Simulation summary

We ran MACE-MPA-0 (machine-learned potential) on SrLa2SnO6 [R3] and found that its energy of formation is -2.94 eV per atom.
We ran r2SCAN+D3(BJ) on NaTaOCl$_4$ [C2] and found that its calculated band gap is 3.22 eV.
We ran DFT (r2SCAN) on Si$_4$C$_3$Ge [I$\bar{4}$2m] (uniaxial strain ∥ [001]: +1.6%, transverse dimensions constant) and found that its mean distance to the nearest neighbour is 1.979 Å, its shortest distance from Ge to its first shell of neighbours is 2.247 Å and its longest distance from Ge to its first shell of neighbours is 2.247 Å.
When the Ti-Nb-Au compound TiNbAu [P4/nmm] is calculated with DFT (r2SCAN), the volume is 17.2 Å³ per atom.
We ran DFT (PBEsol) on HfSi$_6$C$_2$Ge$_5$ [R3m] and found that its density of states within about 0.4 eV of the Fermi level is 0.156 states/eV per atom, its shear modulus (Hill average) is 40.56 GPa, its Young's modulus (Hill average) is 106.6 GPa, its elastic constant C11 is 152.4 GPa, its elastic constant C12 is 59.04 GPa and its elastic constant C13 is 63.88 GPa.
When Mo2TiS3Se3 [R3] (on the lattice of Zr2TiS3Se3) is calculated with hybrid DFT (HSE06), the largest spin moment on one atom is 1.743 μB.
We ran hybrid DFT (HSE06) on MgHgSn2P4 [I-4] (+0.8% uniaxial strain along [001]) and found that its lattice constant a is 5.886 Å, its lattice constant c is 11.62 Å, its density is 4.834 g/cm³, its mean distance to the nearest neighbour is 2.528 Å, its shortest distance from Hg to its first shell of neighbours is 2.574 Å and its longest distance from Hg to its first shell of neighbours is 2.574 Å.
When CsRb2Au3Br6 [C2/m] (on the lattice of CsK2Au3Br6) is calculated with r2SCAN+SOC, the calculated smallest direct gap is 3.514 eV.